Crystal  Space group  Case  Functional  Remark  Result
Y₂ZrIn  P4/mmm  -  DFT-r2SCAN  -  d(log moment)/d(log volume) 2.28; bulk modulus B 60.7 GPa
ordered Sr₀.₅Ca₀.₅Bi  P4/mmm  -  r2SCAN+rVV10  -  Im ε_inter at ħω = 3 eV 7.4; Im ε_inter at ħω = 5 eV 7.0
SrHf2Pt2  I4/mmm  -  DFT-r2SCAN  metallic, and in good metals electrons carry most of the heat  κe (Wiedemann–Franz, 300 K) 31 W/m·K; ratio of bulk modulus to shear modulus 2.45; longitudinal wave velocity 3.71 km/s; transverse sound velocity 1.91 km/s; average elastic wave velocity vm 2.14 km/s; ΘD 222 K; minimum phonon thermal conductivity 0.51 W/m·K
TiNbAuZn  Pmmm  -  DFT-r2SCAN  -  minimum Au–Zn interatomic distance 2.81 Å; minimum Ti–Nb interatomic distance 2.81 Å
CaSeO₄  Cmcm  -  DFT-r2SCAN  -  density of states effective mass for electrons 0.60 m_0; electron effective density of states (Nc) at 300 K 1.2e+19 per cm³; energy of the next conduction band above the lowest one 0.98 eV; mh* 3.6 m_0; DOS effective mass m*_DOS (holes) 5.1 m_0; effective density of states in the valence band at 300 K 2.9e+20 per cm³
CuGeO₃  Pbam  -  DFT-r2SCAN  -  minimum Ge–O interatomic distance 1.74 Å; minimum Cu–O interatomic distance 1.93 Å
CuAg₂Au₂Zn  Pmc2₁  -  DFT-r2SCAN  -  size of the Zn NMR quadrupolar coupling CQ 4.63 MHz; Zn NQR frequency ν_NQR (highest line) 1.38 MHz
C₃H₁₀CdCl₃N  Pnma  -  r2SCAN+rVV10  -  effective mass of electrons 0.86 m_0
GdO(NO₃)  Aem2  -  r2SCAN+rVV10  -  magnetization M 0.00 Bohr magnetons per atom
Ni₇Sn₃  C2/m  -  DFT-r2SCAN  -  C11 232 GPa; C12 149 GPa; C13 117 GPa; C22 239 GPa; C23 134 GPa; C33 267 GPa
NiRh₄Pt₄  I4/mmm  -  DFT-r2SCAN  -  electron occupation of the 3d subshell per nickel atom 8.7; occupied Ni 3d band center relative to the Fermi level -2.22 eV; electron occupation of the 4d subshell per rhodium atom 8.2; occupied Rh 4d band center relative to the Fermi level -2.92 eV; electron occupation of the 5d subshell per platinum atom 8.9; occupied Pt 5d band center relative to the Fermi level -3.71 eV
CsAgRuCl₆  C2  -  r2SCAN+rVV10  -  minimum Ru–Cl interatomic distance 2.31 Å; minimum Ag–Cl interatomic distance 2.63 Å; minimum Cs–Cl interatomic distance 3.38 Å
Ni₂HfSi  P6₃/mmc  -  DFT-r2SCAN  -  Ni magnetic moment 0.07 Bohr magnetons
Ca₃SbN  P6₃/mmc  -  DFT-r2SCAN  -  average Bader charge of Ca 1.37 e; average Bader charge of Sb -2.15 e; average Bader charge of N -1.96 e
SrLaPSe  R3m  -  r2SCAN+rVV10  -  minimum La–P interatomic distance 2.94 Å; minimum Sr–P interatomic distance 3.11 Å; minimum La–Se interatomic distance 3.13 Å
YPt₂B  P6₂22  -  DFT-r2SCAN  -  ⟨V_Bader⟩(Y) 14.0 Å^3; ⟨V_Bader⟩(Pt) 22.0 Å^3; ⟨V_Bader⟩(B) 7.1 Å^3
K₃PaV₂O₈  C2/m  -  DFT-r2SCAN  -  size of the spin moment per vanadium atom with spin-orbit interaction included 0.62 Bohr magnetons
Ba₃PtAu  Cmmm  -  DFT-r2SCAN  -  400–700 nm absorption cross section per volume of a sphere in water in the small-particle limit 32 μm²/μm³; 700–1350 nm absorption cross section per volume of a sphere in water in the small-particle limit 9.5 μm²/μm³
InSbBr₄  C2/c  -  r2SCAN+rVV10  -  theoretical band-gap energy 1.82 eV
Ca₃Zn₈Al  R3m  -  DFT-r2SCAN  -  NN Zn–Zn separation 2.65 Å; minimum Zn–Al interatomic distance 2.98 Å; minimum Ca–Zn interatomic distance 3.08 Å
Sr₂ZnBiAs  P2₁/m  -  r2SCAN+rVV10  -  E_hull 29 meV atom⁻¹; atomisation energy per atom 3.22 eV per atom; calculated density 5.53 g/cc; SOC-corrected formation energy -0.969 eV per atom
K₃LiCu₂F₉  P-3m1  -  r2SCAN shifted to the HSE06 gap  -  refractive index for 589 nm light polarised normal to the c axis 2.01; index of refraction for c-polarized light (589 nm) 1.87
Na₂LaYF₈  I-4m2  -  r2SCAN shifted to the HSE06 gap  -  direct-transition absorption onset at α = 1 × 10⁴ cm⁻¹ 9.34 eV; theoretical optical absorption onset relative to Eg 0.22 eV; direct-transition absorption onset at α = 10 × 10⁴ cm⁻¹ 9.55 eV; direct optical absorption coefficient α at λ = 589 nm 0.00 per μm; ideal PCE at 0.5 μm absorber thickness (direct transitions only) 0.0 %
Zn3Ga2Al3  Immm  -  DFT-r2SCAN  -  ⟨V_Bader⟩(Zn) 16.3 Å^3; ⟨V_Bader⟩(Ga) 18.1 Å^3; ⟨V_Bader⟩(Al) 13.8 Å^3
Zr2TaTe6  C2/m  -  r2SCAN+rVV10  -  Fermi-level density of states g(EF) in the presence of SOC 0.41 per eV per atom
TiNi3Pt4  I4/mmm  -  DFT-r2SCAN  -  400–700 nm absorption cross section per volume of a sphere in water in the small-particle limit 9.6 μm²/μm³; 700–1350 nm absorption cross section per volume of a sphere in water in the small-particle limit 3.3 μm²/μm³
Fr₂SnPoS₂  C2/m  tin-119 Mössbauer spectra  r2SCAN+rVV10  -  tin isomer shift referenced to SnO₂ or CaSnO₃ 1.57 mm/s; ΔEQ(Sn) 1.35 mm/s; principal EFG component Vzz at the Sn site -14.7 ×10²¹ V/m²; EFG asymmetry (Sn) 0.83
RhAsO4  I41md  -  DFT-r2SCAN  -  conduction-band effective mass parallel to the ab plane 0.48 m_0; electron effective mass along [001] 1.8 m_0
V3SI3Br4  Cm  -  r2SCAN+U+rVV10 shifted to the HSE06 gap  -  refractive index for 589 nm light polarised parallel to the b-axis 2.26; n(589 nm) at 38° from c 2.20; real part of the refractive index at 589 nm with the electric field 38° off the a axis 2.46
Hf2Ni2Bi  P4/mbm  -  DFT-r2SCAN  -  400–700 nm absorption cross section per volume of a sphere in water in the small-particle limit 12 μm²/μm³; 700–1350 nm absorption cross section per volume of a sphere in water in the small-particle limit 4.0 μm²/μm³
TiV₂Sn  Ama2  -  DFT-r2SCAN  -  DOS at EF 0.76 per eV per atom
C₃HI₂NS  P2₁/c  -  r2SCAN+rVV10  -  effective mass of electrons 2.40 m_0